| Compound | Symmetry | System | Theory | Remark | Result |
|---|---|---|---|---|---|
| gaseous Ti(OH)3⁻ | - | anion of: trihydroxotitanium | ωB97M-V//ωB97X-D3(BJ) | - | ground-state spin multiplicity (2S + 1) 1 |
| amorphous InGaZnO4 (cooled at 270 K/ps) | - | Ga atom (bonded to 5 O; 3.77 Å from the defect) at an O vacancy holding two H (charge 0; as two H on metals; the missing O was bonded to 3 Zn; nearest metals Zn at 1.6 Å, Zn at 2.1 Å, Zn at 2.3 Å, Zn at 3.1 Å and In at 3.7 Å) | DFT (r2SCAN) | not checked against measurements; a learned potential made the glass; with the core hole its sign may differ | initial-state Ga 1s core-level shift (CLS) from the mean Ga binding energy in the defect-free film 0.14 eV; ΔE_B(Ga 1s, initial state) with respect to the same site in the defect-free cell -0.04 eV |
| gaseous ZrCpCl | - | name: chloro(cyclopentadienyl)zirconium | binary-encounter-Bethe (BEB) theory on Hartree-Fock orbitals with an ωB97M-V threshold | not checked against measurements; Hartree-Fock's electronic state may differ from DFT's | electron-impact total ionization cross section (TICS) at 50 eV 18.2 Å²; electron-impact total ionization cross section (TICS) at 70 eV 18.8 Å²; electron-impact total ionization cross section (TICS) at 100 eV 18.1 Å²; electron-impact total ionization cross section (TICS) at 200 eV 14.1 Å²; electron-impact total ionization cross section (TICS) at 500 eV 8.16 Å²; electron-impact total ionization cross section (TICS) at 1000 eV 4.92 Å² |
| gaseous carbon tetrafluoride (CF4) | - | F atom (bonded to C; one of 4 alike), isolated molecule | HSE06 ΔSCF on r2SCAN+rVV10 geometries | - | F 1s binding energy (referenced to the vacuum level, calibrated to one measured line) 695.42 eV; ΔBE(F 1s) vs. F bonded to H in HF(g) 1.11 eV |
| the gas-phase dissociative ionization e⁻ + ReO2(NMe2) → ReO(NMe2)⁺ + O + 2 e⁻ | - | - | CCSD(T)//ωB97X-D3(BJ) | not checked against measurements; some of this molecule's thresholds have a large triples correction | thermochemical threshold at 0 K 14.69 eV |
| amorphous In-Ga-Zn oxide (In:Ga:Zn = 1:3:2) | - | O atom (neighbours Ga at 1.78 Å (which has 4 O), Zn at 1.87 Å (4 O), Zn at 1.96 Å (4 O)), defect-free, quenched sample 3, 1 eV broadening, energy scale calibrated to ZnO's measured peak | r2SCAN with half a core hole | not checked against measurements; a learned potential made the glass | O K-edge XAS peak cross-section (1st of 4 peaks) 0.77 Mb; σ_abs at O K-edge peak 2 of 4 1.10 Mb; O K-edge XANES peak cross-section (peak 3 of 4) 0.99 Mb; oxygen K-edge X-ray absorption cross section at peak 4 of 4 0.91 Mb |
| nitrogen substituting for oxygen in amorphous indium gallium oxide with In:Ga = 3:1 | - | E_F at CBM, vs. ½N2 and ½O2, original O-site coordination: 1 Ga (1.97 Å) + 3 In (2.12, 2.19, 2.32 Å) | HSE06 (relaxed in HSE06) | a learned potential made the glass; not checked against measurements, and a related check on crystals missed; one site in one model | defect formation energy, q = +1 5.28 eV; defect formation energy, q = 0 4.92 eV; defect formation energy, q = -1 4.60 eV |
| amorphous oxide with a metal composition of In:Ga:Zn = 5:1:3 | - | In atom (neighbours O at 2.03, 2.10, 2.25 and 2.26 Å; H at 1.85 Å; nearest metal Zn at 3.10 Å; 1.85 Å from the defect) at an O vacancy holding one H (charge +1; as H on metal; the missing O was bonded to 3 In and 1 Zn; nearest metals In at 1.9 Å, In at 2.5 Å, In at 2.5 Å, Zn at 2.6 Å and In at 3.3 Å) | HSE06 ΔSCF on r2SCAN geometries | not checked against measurements; a learned potential made the glass; includes a lasting rearrangement of the glass; without the cell's charged background, about 0.2 eV higher per unit of positive charge | indium 3d core-level binding energy minus its mean value in the film without defects 0.20 eV |
| surface reaction CH3CCH(ads) → CH3CC(ads) + H(ads) on C49-TiSi2(021) with Si termination (lattice parameters a < c < b) | - | - | r2SCAN+rVV10//rev-vdW-DF2 | the same calculation in rev-vdW-DF2 missed its lab check | barrier height from the adsorbed reactant to the transition state 0.57 eV; saddle-point energy with respect to the gaseous reactant -1.86 eV |
| the reactant complex of the gas-phase protolysis NiCp2 + N2H4 → Ni(NH2NH)Cp + CpH | - | triplet | r2SCAN-D4//ωB97X-D3(BJ) | not checked against measurements | 298 K enthalpy referenced to the isolated reactants -12.6 kJ/mol |
| hydroxylated monoclinic ZrO2(-111), with 4.5 bridging OH per nm², carrying the product of O-H* + Ru(tmm)(CO)3 → O-Ru(CO)3(tmm·H)* | - | H2 adsorbed, 1.33 nm² cell, gas at 10 Pa | transition-state theory on r2SCAN+rVV10 | not checked against measurements | log10 θ_eq of the intact molecule at 250 °C, neglecting reactions -8.1 |
| amorphous oxide with a metal composition of In:Ga:Zn = 3:1:2 | - | Zn atom (bonded to 4 O; 2.53 Å from the defect) at interstitial H (charge -1; as H on metal; nearest metals Zn at 1.8 Å, In at 1.9 Å, Zn at 2.5 Å, In at 2.7 Å and Ga at 3.3 Å) | LAK on r2SCAN geometries | such values missed their lab check; a learned potential made the glass; usually not the lowest form at this charge; includes a lasting rearrangement of the glass | nuclear quadrupole coupling constant C_Q of ⁶⁷Zn 21.8 MHz |
| otherwise H-covered Si(001)-2×1 | - | reaction SiH2Cl2(g) → SiH2Cl* + Cl* (dissociative adsorption; SiH2Cl goes to the Si atom and Cl to the Ga atom) at the two atoms of one dimer (bare Si and bare Ga), 2.36 nm² cell | transition-state theory on rev-vdW-DF2//r2SCAN+rVV10 | r2SCAN+rVV10 missed its lab check on barriers | log10 of the number of barrier crossings per second per free site from the gas at 1 Torr, 400 °C 1.3; log10 of the number of barrier crossings per second per free site from the gas at 1 Torr, 600 °C 1.5; log10 of the number of barrier crossings per second per free site from the gas at 1 Torr, 800 °C 1.6; log10 of the number of barrier crossings per second per free site from the gas at 1 Torr, 1000 °C 1.7; log10[k(400 °C)/s⁻¹], starting from the adsorbed state 9.5; log10[k(600 °C)/s⁻¹], starting from the adsorbed state 10.1 |
| bare W(110) surface | - | tricarbonyl(trimethylenemethane)ruthenium adsorbed on a full inhibitor layer of pyridine (bound by pyridine → C5H4N* + ½ H2; 4.7 per nm²), less one molecule per cell,, 1.48 nm² slab cell, gas phase at 10 Pa | transition-state theory on optB88-vdW//r2SCAN+rVV10 | not checked against measurements; with estimated vibrations | log10 θ_eq of the intact molecule at 250 °C, neglecting reactions -7.2 |
| α-silicon nitride | - | Sb-for-Si substitution (Sb_Si), Wyckoff position 6c, coordinated by 4 N at an average distance of 1.74 Å | r2SCAN with HSE06 band edges | this method missed its lab check on levels | ZPL of the conduction-band-to-defect transition (initial charge state 0) 3.37 eV; relaxation energy for electron capture in charge state 0 1.98 eV; average phonon energy for electron capture in charge state 0 59 meV; classical electron capture barrier ΔE_b (initial charge 0) 0.24 eV; free-to-bound emission linewidth at room temperature (electron capture in charge state 0) 0.89 eV |
| hydroxylated monoclinic HfO2(-111), with 2.3 terminal OH and 2.3 bridging OH per nm² | - | surface Hf atom (bonded to 6 O, and to O of the adsorbate; 1.8 Å below the adsorbate-free surface's top heavy atom; one of 2 alike) beside reacted HCOOH (split into CHO2 (on Hf) and H (on O)), coverage 0.76 per nm² | HSE06 ΔSCF on r2SCAN+rVV10 geometries | its lab check passed, but had no case like this; its calibration, in a metal, may not carry over; other products may be lower; less sure for a transition metal in a compound | Hf 4f7/2 BE (vs. E_vac of the adsorbate-free surface, one-point calibration to experiment) 21.48 eV |
| silicon-I | - | Mn interstitial defect (Mn_i), charge +2, spin 5/2, about Td symmetry, nucleus: Si with 4 Si at 2.35 to 2.43 Å and 1 Mn at 2.48 Å, 2.48 Å from the atom with the most spin, mean of 4 alike | r2SCAN on HSE06 geometries | - | ∫(ρ↑ − ρ↓) dV over the atom's Voronoi cell 0.073 electrons |
| BPSG with an atomic ratio B:P:Si = 3:2:14 (modeled as Si28B6P4O75) | - | one CO2 molecule, lowest-energy site in one cell, centered 2.8 Å from the nearest atom of the pristine glass, shortest O–O contact 2.78 Å | rev-vdW-DF2 on r2SCAN+rVV10 geometries | not checked against measurements; the glass is a bond-switching model | solution energy E_sol (gas-phase reference, negative = bound) -0.30 eV |
| CHCC(ads) → CH(ads) + C2(ads) on CoSi2(111) with Si termination | - | - | r2SCAN+rVV10//rev-vdW-DF2 | the same calculation in rev-vdW-DF2 missed its lab check | barrier height from the adsorbed reactant to the transition state 1.46 eV |
| HfO2:C (Pca2₁, C on 6.25% of cation sites) | - | fully relaxed, one Hf30C2O64 special quasirandom structure (SQS), single-domain, x_1 along the long axis and x_3 along P, with P referenced to fluorite | hybrid DFT (HSE06) | not checked against measurements | e33 piezoelectric coefficient -0.67 C/m2; e31 piezoelectric coefficient -1.61 C/m2; e32 piezoelectric coefficient -1.15 C/m2; e15 piezoelectric coefficient -0.30 C/m2; e24 piezoelectric coefficient 0.40 C/m2 |
| an adlayer of SiH3 on Si-terminated PtSi(011) (axes b < a < c) | - | 1.58 nm² cell | rev-vdW-DF2 | not checked against measurements; the surface itself rearranges; a forced packing, past saturation | average formation energy per adsorbate at a coverage of 10.8 nm⁻², relative to gas-phase SiH4 and H2 0.17 eV |
| pristine Nb(110) | - | surface Nb atom (bonded to 14 Nb; 2.2 Å below the surface's top heavy atom; one of 16 alike) | r2SCAN on r2SCAN+rVV10 geometries | - | Q_Bader of Nb (ground state) 0.10 e; q_Bader(Nb) with the core hole (hole charge included) -0.59 e |
| (101) surface of α-cristobalite SiO2 with 4.9 Si–H bonds per nm² | - | reaction Si-H* + MoCl5 → Si-Cl* + MoHCl4, 1.63 nm² slab cell, gas phase at 10 Pa | transition-state theory on optB88-vdW//r2SCAN+rVV10 | r2SCAN+rVV10 missed its lab check on sticking probabilities | common logarithm of the net per-site reaction rate in s⁻¹ at 150 °C, competition from other reactions ignored -5.1; common logarithm of the net per-site reaction rate in s⁻¹ at 250 °C, competition from other reactions ignored -4.3; common logarithm of the net per-site reaction rate in s⁻¹ at 350 °C, competition from other reactions ignored -3.8; common logarithm of the net per-site reaction rate in s⁻¹ at 450 °C, competition from other reactions ignored -3.3 |
| B3 aluminum arsenide | - | Cr interstitial defect (Cr_i) | r2SCAN with HSE06 band edges | a lower state may be missing; a charge may not be stable; a further charge may be stable | maximum stable charge state, q_max 2 e |
| isolated slab with 6 metal-atom layers built from bulk ferroelectric Pca21 HfO2 in the (001) orientation | - | c as the polar axis, 1×2 supercell of area 52 Å², positive and negative faces capped with 2 OH⁻ and 2 H⁺ respectively, 1 Hf replaced by Ce in the cation layer nearest the positive face | one-shot HSE06 on r2SCAN+rVV10 orbitals and geometries | not checked against measurements; sensitive to the arrangement of H; the k-mesh can miss a band edge | ionization energy I at the face with positive polarization charge 7.63 eV; E_vac − E_VBM at the negative polar surface 6.53 eV; EA of the positively polarized surface 3.00 eV; electron affinity E_vac − E_C on the side with negative bound polarization charge 1.91 eV; calculated band-gap energy (counting any surface states) 4.63 eV |
| intermediate 1 for Si-N scission in SiF3-NHSiH3 (Si3N4 cluster model) by aqueous HF2⁻ | - | 3 further explicit waters, etchant at 1 mol/L, associative path; at this point: adduct | ωB97M-V/SMD//B3LYP-D4 | - | Si(central)–N(leaving) Wiberg index 0.74; IAO charge on the central Si atom 2.00 e; charge of the departing N atom in the intrinsic atomic orbital basis -1.19 e |
| isolated slab with 5 metal-atom layers built from bulk P42/nmc Hf0.5Zr0.5O2 in the (101) orientation | - | indexing cell: 3.6 × 3.6 × 5.2 Å, cation order: alternating Hf/Zr planes, H2O coverage: 1 per 45 Å² cell on each face | LDA on r2SCAN+rVV10 geometries | the same calculation in r2SCAN+rVV10 missed its lab check | surface energy (mean of both faces, relative to the crystal and free H2O at 0 K) 0.72 J/m²; ΔE_ads per H2O vs. the bare slab (exothermic if negative) -2.026 eV |
| an isolated pair of neutral Zr and Cd atoms | - | lowest electronic state found, relative to the separate atoms | scalar-relativistic CCSD(T) | not checked against measurements | pair interaction energy at an interatomic distance of 1 Å 215.9 eV; pair interaction energy at an interatomic distance of 1.1 Å 139.8 eV; pair interaction energy at an interatomic distance of 1.2 Å 92.71 eV; pair interaction energy at an interatomic distance of 1.3 Å 62.57 eV; pair interaction energy at an interatomic distance of 1.4 Å 42.81 eV; pair interaction energy at an interatomic distance of 1.5 Å 29.69 eV |
| amorphous In2O3 | - | O atom (of a hydroxyl; neighbours In at 2.24 Å (which has 6 O), In at 2.27 Å (6 O); H at 0.985 Å; 0.99 Å from the defect) at interstitial H (charge -1; as a hydroxyl; nearest metals In at 2.6 Å, In at 2.7 Å, In at 3.0 Å, In at 3.1 Å and In at 3.2 Å) | r2SCAN ΔSCF | a learned potential made the glass; it may ionize in a larger cell; metals trap two of the electrons, and in HSE06 such forms are almost never as stable as charge +1; includes a lasting rearrangement of the glass; without the cell's charged background, about 0.2 eV higher per unit of positive charge | oxygen 1s core-level binding energy minus its mean value in the film without defects 1.33 eV |
| Cu (copper) | #225 | F at a vacancy trap site, F coordinated by 12 Cu | DFT (r2SCAN) | it has a very soft mode at the vacancy, so its vibrations are rough | imaginary vibrational energy ħω of F in the fixed host (lowest of three modes) 4 meV; second-lowest of the three local vibrational mode energies of F (host atoms fixed) 7 meV; highest vibrational mode energy ħω of F (host atoms fixed) 16 meV |
| half-Heusler HfRuSb | - | r2SCAN-optimized geometry | HSE06 + Boltzmann transport with a constant mean free path | not checked against measurements | orbital magnetoresistance with the field perpendicular to the current (three-axis average, field × mean free path = 100 T nm) 0.48 %; orbital magnetoresistance with the field perpendicular to the current (three-axis average, field × mean free path = 1000 T nm) 19 %; longitudinal Lorentz-force magnetoresistance Δρ/ρ_0 (three-axis mean, B × mean free path = 100 T nm) 0.38 %; longitudinal Lorentz-force magnetoresistance Δρ/ρ_0 (three-axis mean, B × mean free path = 1000 T nm) 15 % |
| a-ZrSiO4 | - | reaction Zr-O + H2O → Zr-OH + H-O of one molecule with one Zr-O bond, one bond selected for low E_TS, r = 2.07 Å, CN(attacked Zr) = 5 O, CN(leaving O) = 3 Zr, θ(Zr–O–Zr) = 99° and 155° relative to the bond | PBE0-D3(BJ) on r2SCAN+rVV10 geometries | a learned potential made the glass; the attacked bond doesn't fully break | calculated zone-center band gap of the transition-state supercell 6.25 eV; calculated E_g (supercell, Γ, product state) 6.17 eV |